| formula | symmetry | case | functional | surface energy [J/m2] |
|---|---|---|---|---|
| Cs₃SiF₇ | P4/mbm, no. 127 | (100) slab | DFT-r2SCAN | 0.2 |
| Ru₃Si | P4/mmm, no. 123 | (102) slab | DFT-r2SCAN | 2.2 |
| AlNaK₂O₃ | C2/m, no. 12 | (201̄) slab | DFT-r2SCAN | 0.5 |
| Ni2RhP | Cmcm | (112) surface, no spin | DFT-r2SCAN | 1.8 |
| orthorhombic PtSi | - | (011) slab | DFT-r2SCAN | 1.2 |